Simulation summary

formula & symmetry & case & theory & remark & specific surface energy [J m-2] \\
\hline
FeZn2 & I41/amd & (001) surface, 21.8 Å film & HSEsol & doubtful: it includes the strain energy of another functional's geometry & 1.8 \\